Computed values

Compound; Space group; System; Theory; Strain ε at the optimal simple lattice match with InSb(001) [%]; Epitaxial strain on InSb(001) at the optimal symmetry-conserving lattice match [%]; ε_misfit for the best simple lattice match to InSb(001) without symmetry breaking [%]; Smallest commensurate supercell area on InSb(001) with strain ≤ 2% [Å²]
tetragonal La2Te; I4/mmm, tetragonal; substrate: InSb(001); r2SCAN+rVV10; 0.60; 0.60; 0.60; 21